DFT results

Task: estimate the DFT-PBE result for Te incorporated on the Sb sublattice (TeSb) in ordered AlAs0.6Sb0.4 in C2, no. 5 (sublattice concentration 1/6) (remark: doubtful).
Answer: substitution energy E_sub 0.29 eV

Task: estimate the PET-OMat-S (machine-learned potential) result for Na incorporated on the Ba sublattice (NaBa) in BaSrTiSnO6 in F-43m, no. 216 (sublattice concentration 1/4).
Answer: substitution energy E_sub 3.89 eV

Task: estimate the optB86b-vdW result for Ga incorporated on the Si sublattice (GaSi) (next to 3 Co, 1 Ni and 1 Si) in HfCoNiSi2 in C2/m, no. 12 (sublattice concentration 1/12) (remark: doubtful: it includes the strain energy of another functional's geometry).
Answer: substitution energy E_sub 1.06 eV

Q: What does revPBE give for Pt incorporated on the Co sublattice (PtCo) in CoNiSi4 in R-3m, no. 166 (sublattice concentration 1/4)?
A: The substitution energy E_sub is 0.50 eV.

Q: What does optB88-vdW give for Ga substituting for Cd in CdIn2O4 in I41/amd (1 in 4) (remark: doubtful: it includes the strain energy of another functional's geometry)?
A: The substitution energy E_sub is -0.55 eV.

Task: estimate the DFT (LDA) result for Sn incorporated on the In sublattice (SnIn) (site 2 of 2) in In2ScGaO6 in R3, no. 146 (sublattice concentration 1/8) (remark: doubtful: it includes the strain energy of another functional's geometry).
Answer: substitution energy E_sub 1.20 eV

Q: What does MACE-MPA-0 (machine-learned potential) give for Ge incorporated on the P sublattice (GeP) in zinc-blende boron phosphide (sublattice concentration 1/27)?
A: The substitution energy E_sub is 1.65 eV.

Q: What does DFT (LDA) give for Ga incorporated on the Si sublattice (GaSi) in WSiGe in Cmmm, no. 65 (sublattice concentration 1/12)?
A: The substitution energy E_sub is 0.33 eV.

Q: What does PET-OMat-S+D3(BJ) (machine-learned potential) give for As substituting for S (next to 3 In) in InGa3Se2S2 in P3m1 (1 in 8)?
A: The substitution energy E_sub is 2.03 eV.

Q: What does MACE-MPA-0 (machine-learned potential) give for I incorporated on the Se sublattice (ISe) in Pb3S2Se in I4/mmm, no. 139 (sublattice concentration 1/5)?
A: The substitution energy E_sub is 0.43 eV.

Q: What does MACE-MPA-0+D3(BJ) (machine-learned potential) give for S incorporated on the N sublattice (SN) (next to 3 Al and 3 Y) in YScAl2N4 in R-3m, no. 166 (sublattice concentration 1/16)?
A: The substitution energy E_sub is 1.62 eV.

Task: estimate the PBE+D3(BJ) result for As substituting for S in Ag4SSe in Amm2 (1 in 4) (remark: doubtful: it includes the strain energy of another functional's geometry).
Answer: substitution energy E_sub 1.52 eV

Q: What does DFT (LDA) give for Cl incorporated on the F sublattice (ClF) in alpha-iron(III) fluoride (sublattice concentration 1/24) (remark: not the ground state)?
A: The substitution energy E_sub is 2.40 eV.

Task: estimate the PBEsol+D3 result for Sb incorporated on the Si sublattice (SbSi) in α-cristobalite silica in P4_32_12, no. 96 (sublattice concentration 1/8) (remark: doubtful: it includes the strain energy of another functional's geometry).
Answer: substitution energy E_sub 5.91 eV

Task: estimate the AM05 result for Sn substituting for P in hexagonal Li3P in P63/mmc (under +2% of biaxial strain in the (0001) plane, 1 in 18) (remark: doubtful: it includes the strain energy of another functional's geometry).
Answer: substitution energy E_sub 2.23 eV

Q: What does DFT (r2SCAN) give for Zr incorporated on the Ti sublattice (ZrTi) in TiMo in Pm-3m, no. 221 (sublattice concentration 1/16)?
A: The substitution energy E_sub is 0.34 eV.

Q: What does PET-MAD-S 1.6 (machine-learned potential) give for Al incorporated on the Si sublattice (AlSi) (site 2 of 3) in ordered Sn0.3Ge0.4Si0.3 in Cm, no. 8 (sublattice concentration 1/9)?
A: The substitution energy E_sub is 0.16 eV.

Q: What does DFT-PBEsol give for Cu incorporated on the Hg sublattice (CuHg) (next to 1 S and 3 Te) in ordered HgS0.5Te0.5 in R3m, no. 160 (sublattice concentration 1/14)?
A: The substitution energy E_sub is -0.07 eV.

Q: What does MACE-MPA-0 (machine-learned potential) give for Fe incorporated on the Ir sublattice (FeIr) in IrCo3Si4 in R3, no. 146 (sublattice concentration 1/4)?
A: The substitution energy E_sub is 0.08 eV.

Task: estimate the PBE+D3 result for In incorporated on the Sn sublattice (InSn) (next to 4 Ge) in ordered Sn0.5Ge0.25Si0.25 in P3m1, no. 156 (sublattice concentration 1/16) (remark: doubtful: it includes the strain energy of another functional's geometry).
Answer: substitution energy E_sub -0.01 eV

Task: estimate the DFT (r2SCAN) result for Ca substituting for La in LaB6 in Pm-3m (1 in 4) (remark: doubtful).
Answer: substitution energy E_sub 1.02 eV

Q: What does DFT-PBE give for As incorporated on the Ge sublattice (AsGe) in ordered Ge0.25Si0.75 in R-3, no. 148 (sublattice concentration 1/8)?
A: The substitution energy E_sub is 0.13 eV.

Q: What does DFT-PBEsol give for Mn substituting for Cr (site 1 of 3) in ZrCr3Al2C2 in P3m1 (1 in 12)?
A: The substitution energy E_sub is 0.06 eV.

Task: estimate the r2SCAN+D3(BJ) result for I incorporated on the Te sublattice (ITe) in hafnium silicon telluride in P4/nmm, no. 129 (sublattice concentration 1/8).
Answer: substitution energy E_sub -0.04 eV